First-principles data

r²SCAN run on (110)-oriented L10 NiPd surface, 7.5 Å film finished: total magnetic moment per atom = 0.62 μ_B/atom
GGA-PBE run on (001)-oriented Ba2 Mn1 O3 surface (C2/c, monoclinic), 19.0 Å film (remark: not the ground state) finished: total magnetic moment per atom = 0.83 μ_B/atom
r2SCAN+rVV10 run on TiAlO3 (R3c) finished: total magnetic moment per atom = 0.20 μ_B/atom
r²SCAN run on Co2 Fe1 Ni2, (100) film, about 11 Å thick (on the ordered crystal's own axes) finished: total magnetic moment per atom = 1.59 μ_B/atom